Relaxed structures from a DFT study of interstitial O near the interface of SiO2 on the polar faces of Al0.25Ga0.75N

They can include metastable forms and reference structures, such as a clean host or a free molecule. Learned potentials proposed many of the starting structures, and made any amorphous part.

A periodic cell (Al20Ga59H6N75O74Si33, charge +2), relaxed in r2SCAN:
267
Lattice="11.4786 0 0 -0.4415 11.4701 0 0.8757 -0.6175 24.9292" pbc="T T T"
N 2.305 8.798 0.467
N 4.637 11.028 0.595
N 9.388 4.135 0.718
N 5.443 7.881 0.673
N 6.27 4.861 0.774
N 3.307 5.684 0.77
N 0.174 6.417 0.791
N 7.791 10.283 0.841
N 1.892 0.38 0.886
N 7.233 1.866 0.885
N 1.029 3.363 0.886
N 10.777 9.517 0.911
N 10.381 1.084 0.962
N 4.136 2.663 0.973
N 8.571 7.139 0.964
Ga 4.105 9.259 1.211
Ga 3.757 0.812 1.319
Ga 1.94 6.995 1.308
Ga 7.209 8.502 1.336
Al 1.073 10.034 1.308
Ga 6.805 0.048 1.356
Ga 9.026 2.355 1.415
Ga 11.146 4.667 1.383
Ga 8.029 5.316 1.417
Al 5.041 6.134 1.396
Ga 10.388 7.697 1.447
Al 0.601 1.617 1.477
Ga 5.915 3.132 1.516
Ga 2.787 3.939 1.454
Al 9.494 10.808 1.458
N 4.126 9.191 3.234
N 1.121 9.957 3.239
N 6.794 0.054 3.318
N 3.743 0.821 3.303
N 0.64 1.61 3.348
N 11.18 4.66 3.341
N 5.029 6.186 3.308
N 1.993 6.983 3.309
N 7.175 8.454 3.302
N 9.46 10.755 3.344
N 8.99 2.37 3.375
N 5.921 3.171 3.437
N 2.82 3.965 3.394
N 8.045 5.392 3.379
N 10.329 7.701 3.389
Ga 1.969 0.302 3.893
Ga 10.336 1.09 3.943
Al 3.283 5.717 3.928
Ga 0.204 6.437 3.949
Ga 8.53 7.192 3.947
Al 5.439 7.957 3.886
Al 2.404 8.734 3.904
Ga 10.813 9.497 3.933
Ga 7.676 10.243 3.939
Ga 4.591 10.988 3.922
Ga 7.225 1.84 3.979
Ga 4.134 2.618 3.957
Ga 1.045 3.398 3.968
Ga 9.414 4.158 3.983
Al 6.318 4.934 3.971
N 3.249 5.731 5.841
N 5.426 8.002 5.808
N 2.421 8.719 5.846
N 1.953 0.317 5.85
N 10.333 1.086 5.894
N 7.206 1.812 5.928
N 4.128 2.62 5.907
N 1.009 3.412 5.909
N 9.46 4.178 5.934
N 6.326 4.941 5.866
N 0.208 6.42 5.935
N 8.535 7.222 5.916
N 10.793 9.499 5.89
N 7.639 10.287 5.91
N 4.615 10.984 5.904
Al 1.957 6.963 6.443
Al 6.777 0.065 6.498
Ga 3.715 0.815 6.486
Ga 0.63 1.594 6.489
Ga 8.992 2.361 6.48
Ga 5.906 3.15 6.503
Ga 2.797 3.93 6.46
Al 11.202 4.657 6.482
Ga 8.086 5.426 6.527
Ga 5.021 6.226 6.519
Ga 10.319 7.721 6.481
Ga 7.18 8.491 6.509
Al 4.159 9.237 6.466
Ga 1.084 10.016 6.477
Ga 9.439 10.767 6.475
N 6.778 0.088 8.406
N 0.66 1.553 8.448
N 8.991 2.357 8.412
N 2.822 3.896 8.406
N 11.201 4.637 8.377
N 1.96 6.95 8.359
N 4.195 9.218 8.39
N 9.449 10.756 8.433
N 3.682 0.863 8.451
N 5.875 3.198 8.467
N 8.039 5.412 8.499
N 5.075 6.233 8.524
N 10.289 7.751 8.488
N 7.138 8.471 8.492
N 1.085 10.081 8.466
Al 4.125 2.65 8.946
Ga 0.166 6.426 8.893
Ga 2.407 8.754 8.934
Ga 10.327 1.09 9.008
Ga 7.217 1.888 9.038
Ga 1.057 3.359 9.047
Ga 9.426 4.138 9.017
Ga 3.299 5.652 9.033
Ga 10.802 9.551 9.047
Ga 7.666 10.268 9.026
Ga 4.574 11.033 9.033
Al 1.975 0.361 9.075
Al 6.314 4.922 9.134
Ga 8.48 7.209 9.064
Al 5.43 7.993 9.164
N 4.083 2.711 10.784
N 10.316 1.095 10.926
N 9.447 4.095 10.94
N 0.197 6.473 10.869
N 2.385 8.684 10.879
N 1.992 0.383 11.029
N 7.269 1.906 11.003
N 1.004 3.297 11.009
N 3.219 5.699 11.02
N 7.71 10.271 10.953
N 4.549 11.02 11.022
N 6.303 4.912 11.106
N 8.515 7.211 11.075
Al 1.93 6.952 11.168
N 5.364 8.07 11.175
N 10.843 9.542 11.209
Ga 10.317 7.716 11.3
Ga 6.798 0.104 11.53
Ga 3.814 0.989 11.544
Ga 11.217 4.647 11.487
Al 0.566 1.529 11.603
Al 9.031 2.357 11.57
Ga 5.813 3.055 11.573
Ga 8.13 5.351 11.625
Ga 1.231 10.055 11.63
Ga 9.426 10.828 11.594
Ga 2.77 3.876 11.663
Ga 7.211 8.551 11.733
Al 3.974 9.343 11.651
Ga 4.97 6.205 11.804
O 5.016 1.909 13.014
O 2.657 9.856 13.084
O 11.728 0.991 13.242
H 2.792 3.8 13.184
O 11.319 5.255 13.223
O 6.946 -0.082 13.302
O 9.353 2.219 13.276
O 8.605 5.166 13.376
O 7.621 8.923 13.496
O 4.916 6.065 13.633
O 9.085 11.093 13.792
Si 10.303 1.135 13.996
Si 10.006 5.141 14.099
Si 7.508 10.426 14.081
O 3.093 7.714 14.491
Si 5.148 2.252 14.612
Si 2.982 9.322 14.628
O 6.329 3.408 14.661
O 4.435 9.965 14.844
Si 3.998 6.411 14.908
O 9.935 6.702 14.976
O 3.691 2.739 15.116
O 2.895 5.254 15.23
O 10.203 4.162 15.319
H 10.785 7.083 15.25
O 5.556 1.001 15.535
O 10.572 1.548 15.534
O 6.89 10.483 15.589
O 1.125 3.257 15.745
O 7.609 5.749 15.653
Si 2.668 3.762 15.833
O 1.904 9.668 15.771
Si 5.324 10.898 15.836
Si 7.011 4.193 15.913
Si 11.045 3.009 16.086
Si 8.706 6.813 16.195
O 4.856 6.745 16.279
O 8.609 8.41 16.438
O 10.936 9.659 16.502
O 8.083 3.239 16.645
O 5.794 4.42 16.947
Si 0.981 9.455 17.104
Si 9.498 9.538 17.269
O 4.742 10.555 17.294
O 3.011 3.785 17.386
Si 5.447 5.886 17.547
O 9.357 6.19 17.516
O 8.68 10.911 17.517
O 10.527 3.14 17.619
O 1.117 7.941 17.718
Si 8.94 3.104 18.032
O 6.834 6.428 18.234
O 1.374 10.554 18.231
Si 3.121 4.626 18.744
O 4.355 5.688 18.699
Si 8.303 5.907 18.748
Si 8.426 0.129 18.85
O 8.642 1.718 18.769
O 9.933 9.089 18.757
O 1.801 5.556 18.889
Si 4.879 10.998 18.854
O 6.882 -0.185 19.007
O 8.454 4.317 19.014
O 4.526 0.927 19.091
Si 1.367 7.099 19.123
Si 1.685 -0.32 19.763
O 3.425 3.471 19.816
O 4.398 9.736 19.762
O 2.141 1.217 19.927
O 8.742 6.842 19.95
O 2.537 7.855 19.921
O 11.466 6.985 19.965
Si 3.624 1.883 20.072
Si 9.949 9.998 20.129
O 11.623 -0.453 20.189
O 8.652 10.935 20.165
Si 10.095 7.266 20.741
Si 3.222 9.105 20.695
O 2.111 10.28 20.805
O 10.014 8.818 21.213
O 4.366 1.887 21.497
O 5.779 -0.294 22.078
O 9.927 6.378 22.078
O 3.59 8.591 22.193
Si 5.247 1.123 22.599
O 6.115 8.608 23.163
O 8.742 3.988 23.288
O 5.329 4.128 23.306
O 11.443 4.278 23.276
O 7.334 6.219 23.255
Si 8.904 6.682 23.266
O 1.522 7.278 23.276
O 6.447 1.877 23.388
O 10.218 1.884 23.449
O 2.719 4.67 23.428
O 1.551 0.836 23.519
Si 2.691 8.33 23.549
Ga 6.033 10.352 23.523
O 7.789 10.839 23.538
O 4.648 6.569 23.559
O 8.752 8.25 23.557
O 10.364 10.287 23.642
O 4.13 0.627 23.738
Ga 7.017 3.652 23.737
O 2.031 9.825 23.684
Si 10.181 3.449 23.806
Ga 1.145 5.549 23.753
Si 6.126 7.197 23.822
Ga 11.288 0.543 23.907
Si 4.183 5.034 23.897
Si 8.885 9.789 23.993
Si 2.725 -0.092 24.051
O 9.832 6.172 24.521
H 8.077 1.231 24.787
H 1.932 2.746 24.789
H 11.588 8.912 24.815
H 5.097 2.093 24.888

A periodic cell (Al20Ga59H6N75O74Si33, charge -2), relaxed in r2SCAN:
267
Lattice="11.4786 0 0 -0.4415 11.4701 0 0.8757 -0.6175 24.9292" pbc="T T T"
N 8.521 7.197 0.5
N 2.309 8.841 0.459
N 4.635 11.052 0.597
N 9.446 4.16 0.695
N 0.185 6.43 0.706
N 5.417 7.923 0.656
N 7.79 10.323 0.848
N 1.877 0.396 0.872
N 10.375 1.133 0.946
N 7.249 1.894 0.859
N 4.154 2.682 0.936
N 1.045 3.362 0.861
N 10.768 9.569 0.862
Ga 10.317 7.709 1.237
Ga 4.109 9.271 1.24
Ga 3.756 0.848 1.321
Al 4.979 6.072 1.251
Ga 7.202 8.495 1.328
Al 1.068 10.058 1.317
Ga 6.802 0.086 1.368
Ga 9.02 2.41 1.437
Ga 11.199 4.689 1.376
Ga 8.147 5.439 1.364
Ga 1.892 7.059 1.372
Al 0.601 1.643 1.487
Ga 5.932 3.156 1.502
Ga 2.799 3.95 1.471
N 6.392 4.942 1.481
N 3.191 5.762 1.497
Al 9.488 10.851 1.46
N 10.289 7.754 3.222
N 4.112 9.245 3.24
N 1.111 10.021 3.229
N 6.798 0.082 3.317
N 3.735 0.838 3.295
N 0.626 1.638 3.346
N 11.223 4.69 3.318
N 8.216 5.496 3.349
N 7.18 8.504 3.273
N 9.457 10.802 3.331
N 8.998 2.414 3.378
N 5.912 3.118 3.449
N 2.817 3.892 3.435
N 5.046 6.308 3.373
N 1.867 7.129 3.38
Al 6.361 4.997 3.608
Al 3.263 5.778 3.59
Ga 1.965 0.346 3.896
Ga 0.148 6.502 3.926
Ga 8.547 7.261 3.938
Al 5.436 7.995 3.89
Al 2.388 8.802 3.933
Ga 10.806 9.512 3.876
Ga 7.676 10.274 3.93
Ga 4.589 11.024 3.924
Ga 10.335 1.126 3.952
Ga 7.226 1.871 3.993
Ga 4.148 2.634 3.986
Ga 1.063 3.425 3.986
Ga 9.457 4.212 3.983
N 6.367 4.965 5.742
N 1.957 0.354 5.85
N 3.228 5.761 5.759
N 5.441 8.068 5.811
N 10.795 9.522 5.836
N 10.341 1.113 5.894
N 7.227 1.834 5.936
N 4.139 2.643 5.936
N 1.001 3.444 5.922
N 9.476 4.206 5.928
N 0.179 6.455 5.905
N 8.544 7.276 5.894
N 2.427 8.774 5.861
N 7.644 10.32 5.898
N 4.621 11.022 5.905
Ga 5.932 3.222 6.446
Ga 2.81 3.994 6.413
Ga 5.021 6.222 6.351
Al 1.959 6.977 6.383
Al 6.786 0.096 6.495
Ga 3.723 0.849 6.495
Ga 0.637 1.633 6.491
Ga 9.003 2.4 6.477
Al 11.204 4.7 6.489
Ga 8.073 5.464 6.478
Ga 10.319 7.753 6.486
Ga 7.187 8.516 6.515
Al 4.167 9.27 6.469
Ga 1.073 10.048 6.47
Ga 9.448 10.785 6.461
N 1.947 6.968 8.327
N 6.78 0.111 8.402
N 0.668 1.581 8.444
N 8.999 2.387 8.405
N 5.892 3.234 8.441
N 2.828 3.924 8.386
N 11.205 4.671 8.378
N 10.297 7.78 8.439
N 4.201 9.243 8.388
N 1.081 10.105 8.445
N 9.457 10.774 8.411
N 3.69 0.884 8.462
N 8.058 5.451 8.47
N 5.087 6.251 8.468
N 7.156 8.491 8.49
Al 4.14 2.688 8.916
Ga 0.143 6.47 8.939
Ga 2.4 8.765 8.897
Ga 10.331 1.112 8.984
Ga 7.221 1.921 9.018
Ga 1.064 3.399 9.038
Ga 9.429 4.176 9.021
Ga 3.313 5.69 8.985
Ga 7.673 10.287 9.011
Ga 4.581 11.046 9.033
Al 1.974 0.376 9.058
Al 6.335 4.964 9.1
Ga 8.531 7.239 9.104
Al 5.44 7.995 9.127
Ga 10.797 9.541 9.08
N 4.105 2.729 10.769
N 2.381 8.693 10.844
N 10.319 1.125 10.898
N 9.45 4.107 10.945
N 0.176 6.492 10.879
N 7.708 10.295 10.94
N 2.002 0.391 11.018
N 7.271 1.918 10.985
N 1.015 3.31 10.998
N 3.23 5.723 11.005
N 4.551 11.025 11.034
N 6.333 4.936 11.09
Al 1.906 6.954 11.138
N 8.556 7.245 11.059
N 5.362 8.077 11.149
N 10.846 9.577 11.091
Ga 6.808 0.12 11.531
Ga 3.815 1.004 11.486
Ga 11.22 4.676 11.517
Ga 9.453 10.831 11.512
Al 0.568 1.546 11.577
Al 9.033 2.373 11.563
Ga 5.835 3.09 11.557
Ga 2.775 3.9 11.64
Al 3.964 9.329 11.64
Ga 1.197 10.045 11.565
Ga 8.172 5.408 11.656
Ga 10.352 7.737 11.745
Ga 7.234 8.538 11.687
Ga 4.991 6.214 11.782
O 5.08 1.982 13.034
O 2.675 9.729 13.107
O 11.721 0.969 13.203
H 2.836 3.798 13.163
O 6.956 -0.055 13.308
O 9.307 2.128 13.264
O 11.381 5.121 13.272
H 10.55 7.849 13.262
O 8.68 5.253 13.389
O 7.527 8.915 13.466
O 5.001 6.034 13.624
O 9.094 11.034 13.79
Si 10.296 1.078 13.971
Si 7.51 10.41 14.05
Si 10.073 5.229 14.187
Si 5.204 2.265 14.638
O 3.289 7.689 14.64
Si 2.997 9.267 14.67
O 6.378 3.407 14.783
O 4.374 10.053 14.915
Si 4.156 6.348 14.955
O 3.73 2.703 15.155
O 10.143 4.002 15.238
O 3.006 5.225 15.239
O 10.088 6.541 15.182
O 10.626 1.459 15.511
O 5.612 1.016 15.572
O 6.91 10.461 15.571
O 1.151 3.242 15.683
Si 2.689 3.746 15.816
O 1.857 9.517 15.795
O 7.745 5.566 15.904
Si 5.368 10.912 15.853
Si 11.065 2.955 16.015
Si 7.117 4.053 16.079
O 5.055 6.564 16.332
Si 8.936 6.648 16.292
O 8.601 8.242 16.519
O 10.888 9.621 16.636
O 8.132 2.985 16.752
Si 0.941 9.356 17.138
O 5.923 4.25 17.165
Si 9.439 9.37 17.344
O 4.874 10.557 17.344
O 2.967 3.788 17.387
O 10.626 3.064 17.586
O 8.591 10.731 17.625
Si 5.585 5.752 17.67
O 9.458 6.162 17.749
O 1.05 7.904 17.895
Si 9.071 2.954 18.085
O 1.414 10.499 18.202
O 6.914 6.272 18.492
Si 3.12 4.609 18.749
O 4.374 5.637 18.723
O 9.829 8.878 18.84
Si 5.345 -0.44 18.89
O 8.901 1.571 18.883
Si 8.421 5.768 18.935
Si 8.452 0.029 18.957
O 1.821 5.544 18.979
O 6.872 -0.028 19.142
O 4.448 0.907 19.063
O 8.573 4.152 19.073
Si 1.366 7.066 19.28
Si 1.638 -0.386 19.713
O 2.014 1.18 19.829
O 3.351 3.423 19.807
O 4.421 9.756 19.784
Si 3.498 1.832 20.023
O 2.577 7.844 20.011
O 11.142 10.852 20.121
Si 9.917 9.812 20.176
O 8.899 6.481 20.293
O 11.559 6.875 20.262
O 8.611 10.745 20.261
Si 3.245 9.138 20.729
O 2.113 10.3 20.785
Si 10.181 7.104 21.077
O 10.05 8.703 21.315
O 4.131 1.748 21.488
O 5.535 4.483 21.998
O 5.821 -0.262 22.059
O 3.642 8.711 22.239
Si 5.151 1.104 22.539
O 10.098 6.443 22.57
Ga 6.888 3.831 23.149
O 6.181 8.656 23.141
O 6.253 2.07 23.208
Si 4.583 4.984 23.217
O 1.687 7.19 23.208
O 11.514 4.303 23.31
O 10.242 1.95 23.356
O 8.712 4.046 23.446
O 3.027 4.592 23.353
O 7.446 6.295 23.372
O 4.714 6.614 23.423
O 1.56 0.838 23.48
Ga 6.015 10.381 23.547
O 8.204 -0.544 23.562
Si 2.735 8.338 23.574
O 8.785 8.36 23.558
O 10.335 10.387 23.602
O 4.133 0.542 23.727
Ga 1.411 5.445 23.726
Si 8.985 6.779 23.707
O 1.965 9.8 23.674
Si 10.212 3.487 23.819
Si 6.167 7.248 23.825
Ga 11.291 0.62 23.91
Si 2.698 -0.118 24.047
Si 8.872 9.884 24.014
O 5.622 4.511 24.442
H 8.12 1.264 24.764
H 1.964 2.721 24.767
H 11.597 9.057 24.771
H 5.126 2.158 24.856

A periodic cell (Al20Ga59H6N75O74Si33, charge -1, net moment 1 μB), relaxed in r2SCAN:
267
Lattice="11.4786 0 0 -0.4415 11.4701 0 0.8757 -0.6175 24.9292" pbc="T T T"
N 8.528 7.206 0.496
N 2.312 8.844 0.455
N 4.638 11.058 0.593
N 9.456 4.162 0.693
N 0.19 6.432 0.699
N 5.422 7.928 0.654
N 7.792 10.333 0.847
N 1.883 0.402 0.87
N 10.38 1.136 0.937
N 7.246 1.91 0.864
N 4.167 2.693 0.938
N 1.053 3.365 0.853
N 10.771 9.574 0.856
N 6.413 4.949 1.21
Al 4.959 6.112 1.248
Ga 10.329 7.717 1.227
Ga 4.107 9.28 1.231
Ga 3.758 0.85 1.312
Ga 8.197 5.461 1.341
Ga 7.207 8.511 1.319
Al 1.072 10.063 1.309
Ga 6.802 0.09 1.36
Ga 9.029 2.407 1.427
Ga 11.213 4.692 1.368
Ga 1.891 7.07 1.367
Al 0.604 1.645 1.48
Ga 5.931 3.15 1.52
Ga 2.799 3.955 1.463
N 3.193 5.77 1.5
Al 9.492 10.856 1.454
N 10.276 7.737 3.214
N 4.117 9.228 3.234
N 1.11 10.019 3.222
N 6.792 0.096 3.311
N 3.746 0.844 3.289
N 0.626 1.639 3.339
N 11.203 4.693 3.31
N 8.118 5.462 3.315
N 5.107 6.252 3.323
N 7.177 8.506 3.265
N 9.456 10.801 3.324
N 8.995 2.411 3.368
N 5.93 3.192 3.443
N 2.811 3.893 3.426
N 1.872 7.124 3.376
Al 3.268 5.768 3.583
Ga 1.966 0.348 3.892
Al 6.345 4.995 3.914
Ga 0.149 6.5 3.925
Ga 8.53 7.254 3.92
Al 5.443 7.979 3.877
Al 2.385 8.801 3.932
Ga 10.801 9.508 3.873
Ga 7.674 10.281 3.927
Ga 4.59 11.017 3.923
Ga 10.338 1.122 3.951
Ga 7.229 1.878 3.989
Ga 4.142 2.639 3.981
Ga 1.053 3.425 3.983
Ga 9.44 4.205 3.967
N 3.243 5.764 5.744
N 1.956 0.354 5.843
N 6.358 4.969 5.828
N 5.436 8.05 5.798
N 10.792 9.52 5.828
N 10.337 1.115 5.888
N 7.218 1.839 5.926
N 4.144 2.644 5.924
N 1 3.446 5.915
N 9.465 4.213 5.911
N 0.179 6.453 5.896
N 8.54 7.263 5.874
N 2.426 8.773 5.854
N 7.641 10.317 5.89
N 4.62 11.018 5.898
Ga 2.809 3.996 6.415
Ga 4.998 6.242 6.437
Al 1.958 6.977 6.379
Al 6.783 0.093 6.496
Ga 3.72 0.846 6.495
Ga 0.636 1.632 6.492
Ga 9.001 2.4 6.478
Ga 5.922 3.195 6.496
Al 11.201 4.7 6.486
Ga 8.094 5.471 6.525
Ga 10.318 7.753 6.483
Ga 7.185 8.513 6.511
Al 4.165 9.267 6.467
Ga 1.072 10.046 6.472
Ga 9.447 10.784 6.462
N 1.948 6.964 8.316
N 6.778 0.111 8.398
N 0.667 1.58 8.44
N 8.996 2.388 8.401
N 2.829 3.925 8.383
N 11.2 4.671 8.371
N 10.294 7.779 8.433
N 4.2 9.24 8.384
N 1.08 10.103 8.442
N 9.455 10.773 8.406
N 3.688 0.885 8.456
N 5.888 3.23 8.459
N 8.057 5.451 8.487
N 5.079 6.25 8.486
N 7.154 8.487 8.483
Al 4.132 2.684 8.933
Ga 0.143 6.47 8.942
Ga 2.398 8.76 8.904
Ga 10.329 1.108 8.989
Ga 7.224 1.914 9.034
Ga 1.06 3.398 9.04
Ga 9.433 4.171 9.034
Ga 3.297 5.689 9.008
Ga 7.674 10.286 9.014
Ga 4.578 11.046 9.038
Al 1.974 0.373 9.063
Al 6.333 4.961 9.125
Ga 8.533 7.245 9.117
Al 5.438 8.003 9.144
Ga 10.796 9.542 9.086
N 4.1 2.73 10.778
N 2.379 8.69 10.848
N 10.316 1.123 10.898
N 9.448 4.104 10.95
N 0.173 6.492 10.877
N 7.708 10.293 10.938
N 2.004 0.392 11.018
N 7.269 1.916 10.991
N 1.011 3.31 10.995
N 3.223 5.723 11.014
N 4.548 11.025 11.033
N 6.33 4.935 11.099
N 8.554 7.245 11.063
N 10.844 9.578 11.092
Al 1.899 6.955 11.167
N 5.36 8.078 11.152
Ga 6.807 0.116 11.535
Ga 3.817 1.005 11.507
Ga 11.218 4.676 11.523
Ga 9.45 10.831 11.532
Al 0.566 1.544 11.578
Al 9.033 2.371 11.572
Ga 5.831 3.087 11.571
Al 3.96 9.332 11.648
Ga 1.197 10.048 11.576
Ga 2.768 3.897 11.652
Ga 8.172 5.408 11.666
Ga 7.232 8.539 11.694
Ga 4.988 6.214 11.795
Ga 10.351 7.739 11.752
O 5.071 1.97 13.035
O 2.671 9.739 13.105
O 11.721 0.962 13.201
H 2.823 3.794 13.172
O 6.955 -0.059 13.31
O 9.309 2.125 13.269
O 11.388 5.128 13.273
H 10.555 7.851 13.268
O 8.687 5.251 13.391
O 7.528 8.912 13.469
O 5 6.025 13.629
O 9.095 11.031 13.777
Si 10.3 1.075 13.975
Si 7.509 10.407 14.054
Si 10.08 5.228 14.192
Si 5.2 2.26 14.642
O 3.281 7.685 14.615
Si 2.998 9.265 14.669
O 6.378 3.4 14.775
O 4.382 10.039 14.908
Si 4.148 6.347 14.956
O 3.728 2.705 15.152
O 10.147 3.995 15.234
O 3 5.224 15.242
O 10.092 6.54 15.185
O 10.627 1.452 15.514
O 5.605 1.009 15.57
O 6.912 10.462 15.573
O 1.15 3.236 15.685
Si 2.687 3.744 15.819
O 1.864 9.515 15.798
O 7.744 5.567 15.897
Si 5.366 10.906 15.853
Si 11.065 2.95 16.018
Si 7.115 4.055 16.072
O 5.045 6.574 16.331
Si 8.936 6.647 16.291
O 8.604 8.242 16.517
O 10.893 9.618 16.634
O 8.128 2.989 16.749
Si 0.944 9.354 17.14
O 5.915 4.256 17.151
Si 9.444 9.368 17.343
O 4.867 10.551 17.341
O 2.966 3.783 17.389
O 10.621 3.062 17.587
O 8.598 10.73 17.623
Si 5.58 5.755 17.665
O 9.455 6.16 17.748
O 1.056 7.901 17.895
Si 9.066 2.953 18.083
O 1.415 10.495 18.208
O 6.91 6.271 18.488
Si 3.12 4.608 18.748
O 4.373 5.637 18.722
O 9.835 8.877 18.84
Si 5.345 -0.445 18.886
O 8.893 1.571 18.882
Si 8.415 5.766 18.931
Si 8.453 0.027 18.951
O 1.82 5.54 18.984
O 6.873 -0.038 19.137
O 4.451 0.903 19.07
O 8.565 4.149 19.075
Si 1.368 7.064 19.278
Si 1.639 -0.388 19.717
O 2.014 1.178 19.835
O 3.355 3.423 19.809
O 4.425 9.752 19.784
Si 3.497 1.832 20.02
O 2.576 7.84 20.019
O 11.146 10.847 20.135
Si 9.916 9.812 20.174
O 8.895 6.475 20.294
O 11.559 6.878 20.261
O 8.612 10.747 20.259
Si 3.247 9.137 20.723
O 2.119 10.302 20.791
Si 10.178 7.105 21.065
O 10.037 8.701 21.316
O 4.127 1.754 21.491
O 5.534 4.483 21.992
O 5.823 -0.257 22.053
O 3.647 8.713 22.24
Si 5.15 1.107 22.532
O 10.103 6.445 22.566
Ga 6.896 3.82 23.105
O 6.186 8.661 23.142
O 6.255 2.07 23.209
Si 4.591 4.984 23.217
O 1.69 7.193 23.209
O 11.52 4.302 23.308
O 10.239 1.949 23.361
O 3.04 4.588 23.376
O 7.453 6.296 23.371
O 4.725 6.61 23.427
O 1.569 0.849 23.481
O 8.71 4.043 23.46
Ga 6.018 10.388 23.534
O 8.205 -0.531 23.573
Si 2.735 8.345 23.565
O 8.782 8.366 23.569
O 10.34 10.387 23.602
O 4.143 0.547 23.734
Ga 1.416 5.448 23.714
Si 8.991 6.786 23.695
O 1.965 9.805 23.678
Si 10.219 3.487 23.809
Si 6.176 7.252 23.816
Ga 11.299 0.619 23.894
Si 2.705 -0.112 24.043
Si 8.874 9.893 24.01
O 5.647 4.508 24.44
H 8.104 1.285 24.768
H 1.97 2.722 24.76
H 11.6 9.061 24.765
H 5.15 2.165 24.857
